Simulation summary

PET-OMat-S+D3(BJ) (machine-learned potential) predicts that AlInSc2N4 in R-3m (+2.4% (0001) biaxial strain, out-of-plane dimension fixed) has a strain energy per atom of 19.14 meV per atom and an average of the two in-plane principal stresses (tension taken as positive) of 11.28 GPa. PBE gives Ti2ZrBa3O9 in Amm2 (+3% biaxial strain parallel to (100)) (remark: doubtful) a strain energy per atom of 11.01 meV per atom.